Ag3AsSe4 (Pmn2_1, no. 31), (100) surface plane, 8.0 Å thin film by DFT (LDA) => computed E_g 1.00 eV
AuInY (P-62m, no. 189), (10-10) surface plane, 6.6 Å thin film by DFT (LDA) => computed E_g 0.00 eV
Ta4GeSi (P4/mcc) by hybrid DFT (HSE06) => computed E_g 0.00 eV
BTeZr2 (P6_3/mmc, no. 194), (11-20) surface plane, 3.6 Å thin film by DFT (PBEsol) => computed E_g 0.00 eV
CdInAsS (R3m) by hybrid DFT (HSE06) => computed E_g 0.85 eV
Cu2RuY4Zn (R-3m, no. 166), (11-20) surface plane, 12.2 Å thin film by DFT (PBEsol) => computed E_g 0.00 eV
NiRh2Ta (I4/mmm, no. 139), (100) surface plane, 5.8 Å thin film by mBEEF => computed E_g 0.00 eV
Ba2GeP2 (P2_1/c, no. 14) by rMS-RPBEl => computed E_g 0.70 eV
SSe7Sn3V (Pm, no. 6), two-dimensional structure, 1 monolayer by HSE06+D3(BJ) => computed E_g 0.50 eV
Br4CsGa (Pnma, no. 62) by hybrid DFT (HSE06) => computed E_g 4.77 eV
La2GeI2 (R-3m) by DFT (LDA) => computed E_g 0.22 eV
CoCu3Pt4 (P1, no. 1) by hybrid DFT (HSE06) => computed E_g 0.00 eV
AuPt2Sr4 (R-3m, no. 166), (10-11) surface plane, 8.8 Å thin film by hybrid DFT (HSE06) => computed E_g 0.00 eV
InRhRuTi (F-43m, no. 216) by N12 => computed E_g 0.00 eV
FeNi3 (R-3m, no. 166), (11-20) surface plane, 7.4 Å thin film by hybrid DFT (HSE06) => computed E_g 0.00 eV
Mg4Rh5Zn (P4/mmm), (110) surface, 4.3 Å film by hybrid DFT (HSE06) => computed E_g 0.00 eV
CaCu2In (Pmma), (001) surface, 21.5 Å film by hybrid DFT (HSE06) => computed E_g 0.00 eV
Mo4Nb4W3, (110) thin film, thickness t ≈ 9 Å (ordered-cell indices), Cr substitution at the outermost W sites by hybrid DFT (HSE06) => computed E_g 0.00 eV
BFe2Rh6 (Fm-3m, no. 225) by hybrid DFT (HSE06) => computed E_g 0.00 eV
IrPtSn4 (P4/mmm, no. 123), (101) surface plane, 14.8 Å thin film by DFT (r2SCAN) => computed E_g 0.00 eV
SrCo2GeN (Cmcm) by PBEsol+DMFT => computed E_g 0.00 eV
BiCuS3Sr (P2_1/m, no. 11) by hybrid DFT (HSE06) => computed E_g 1.91 eV
AuGaTe3 (P-1, no. 2) by BLYP => computed E_g 0.00 eV
Al3As5In3P (P1, no. 1) by B3LYP => computed E_g 1.99 eV